Computed values

Q: What does r2SCAN give for W transport along the coincidence interface of Mo(110) with β-Si<sub>3</sub>N<sub>4</sub>(0001) (15:2 heterointerface supercell, azimuthal angle 19.5°, misfit strain of 3.6% and 1.5% accommodated in Si<sub>3</sub>N<sub>4</sub>) (remark: this method missed its lab check; an idealized interface)?
A: The Q along [-111] (formation + migration) is 4.08 eV, the Q along [1-12] (formation + migration) is 4.08 eV, the minimum activation energy over directions, referenced to bulk diffusion is -0.63 eV and the minimum Q<sub>gb</sub> plus segregation energy, relative to lattice diffusion is -0.65 eV.

Task: estimate the RPBE on rescaled r2SCAN geometries result for an I interstitial defect (I<sub>i</sub>) in nickel monoaluminide (NiAl) in Pm-3m (I kicks out one Al and occupies its site, HI and H<sub>2</sub> partial pressures of 1 bar each, neglecting compound formation) (remark: not checked against measurements; the lowest interstitial has a host atom off its site, which may take a high barrier to reach; the small cell strains the interstitial, raising its energy).
Answer: log10 of the iodine solubility (atoms per host atom) at 100 °C -128.0, log10 of the iodine solubility (atoms per host atom) at 400 °C -72.6 and log10 of the iodine solubility (atoms per host atom) at 800 °C -46.8

Task: estimate the rev-vdW-DF2 result for SiH<sub>4</sub>* dissociation to SiH<sub>3</sub>* + H* on the (112) face of Si-terminated tetragonal MoSi<sub>2</sub> carrying 1.8 C<sub>6</sub>H<sub>6</sub> per nm² (1.65 nm² of surface per periodic cell) (remark: this method missed its lab check on clean surfaces' barriers; an adsorbed state may be short-lived).
Answer: activation energy of the reverse reaction from the separately adsorbed products 1.11 eV

Q: What does HSE06 give for Ca incorporated on the Sn sublattice (Ca<sub>Sn</sub>) in rutile tin(IV) oxide (charge 0, spin 1, about C2v symmetry, nucleus: Ca with 6 O at 2.17 to 2.38 Å, part of the defect, 2.38 Å from the atom with the most spin)?
A: The C<sub>Q</sub>(⁴³Ca) is -4.26 MHz, the asymmetry parameter η is 0.31, the Voronoi atomic spin population ρ is -0.007 electrons, the integrated s spin density inside the atomic PAW sphere is -0.002 electrons, the l = 1 component of the spin population in the atom's PAW sphere is -0.001 electrons and the d-orbital spin population in the atom's PAW sphere is -0.005 electrons.

Q: What does CCSD(T)//ωB97X-D3(BJ) give for the gas-phase dissociative electron attachment e⁻ + TiCl2(OMe)2 → TiCl2(OMe) + OCH3⁻ (remark: not checked against measurements; some of this molecule's thresholds have a large triples correction)?
A: The thermodynamic threshold energy at 0 K is 2.70 eV.

Task: estimate the r2SCAN on HSE06 geometries result for a missing O atom complexed with Ca incorporated on the Ga sublattice (v<sub>O</sub>–Ca<sub>Ga</sub>) in beta-gallium sesquioxide (charge +3, spin 1, on the Ga site with 4 O at a mean 1.84 Å and the O site with 3 Ga at a mean 1.91 Å, about C1 symmetry, nucleus: Ga with 4 O at 1.83 to 1.85 Å, 3.32 Å from the atom with the most spin).
Answer: ⁶⁹Ga quadrupole coupling constant 15.2 MHz and Voronoi atomic spin population ρ -0.004 electrons

Q: What does r2SCAN+rVV10 give for the band of the O-H stretch of hydrogen-bonded OH bonded to three In (one mode per cell) at the reacting site after the step O-H* + HfCl4 → O-HfCl3* + HCl on hydroxylated bixbyite In2O3(111), with 3.4 bridging OH per nm² (1.8 nm² cell) (remark: such values missed their lab check in r2SCAN+rVV10; the product may have lower forms)?
A: The ν̃_harm is 3561 cm^-1 and the harmonic freq. (deuterated, H → D) is 2594 cm^-1.

Q: What does PBEsol on r2SCAN geometries give for B_Ta substitutional defect in amorphous Cu<sub>50</sub>Ta<sub>50</sub> (averaged over sites) (remark: not checked against measurements; a learned potential made the glass; some hops don't start from their lowest state; some hops differ from the host atom's; only 1 site gave a value; sites were chosen for an easy hop of the host's atom)?
A: The attractive interaction energy with a neighbouring Ta vacancy (negative if repulsive) is -0.69 eV.

Task: estimate the r2SCAN result for Zr incorporated on the Ga sublattice (Zr<sub>Ga</sub>) in cubic gallium monoarsenide (spin-polarized, total moment 0 μB at charge state +1 and 1 μB at charge state 0) (remark: such energies were too low in their lab check).
Answer: vertical optical transition energy for electron ionization at q = 0 0.16 eV, photon energy of vertical emission on hole capture at charge 0, if radiative 0.80 eV and E<sub>opt</sub> (vertical), hole photoionization to the valence band from charge +1 0.95 eV

Task: estimate the r2SCAN+rVV10 result for strontium and zirconium co-doped GaN, hexagonal BN-like polymorph with planarity enforced, 12.5% and 12.5% of cation sites respectively (fully relaxed Ga<sub>36</sub>Sr<sub>6</sub>Zr<sub>6</sub>N<sub>48</sub> supercell, one special quasi-random structure) (remark: not checked against measurements).
Answer: E − E<sub>wz</sub> 325.9 meV per formula unit

Q: What does rev-vdW-DF2 give for the band of the symmetric C-H stretch of CH3 bonded to O (one mode per cell) at the reacting site before the step OMe* → O* + CH3* (earlier: OMe is adsorbed alone) on bare Ru(0001) (1.0 nm² cell) (remark: not checked against measurements)?
A: The per-cell infrared absorption intensity for light polarized normal to the surface is 20 km/mol.

Q: What does DD-PBE0 on HSE06 geometries give for B on Ga's site next to Mn on Ga's site in wurtzite GaN in P63mc (charge 0, spin 2, about C1 symmetry, nucleus: Ga with 4 N at 1.93 to 1.96 Å, 3.28 Å from the atom with the most spin) (remark: the isotropic part lacks core polarization)?
A: The ⁶⁹Ga isotropic hyperfine coupling is 14.7 MHz and the dipolar hyperfine coupling T(⁶⁹Ga) (A∥ = A<sub>iso</sub> + 2T) is 1.01 MHz.